Calculations on AuAlCr4S8 (F-43m) with DFT-r2SCAN yield a formation energy per atom of -1.0 eV/atom.

Calculations on K3TcO2(CN)4 (P-1) with DFT-r2SCAN yield a formation energy per atom of -0.6 eV/atom.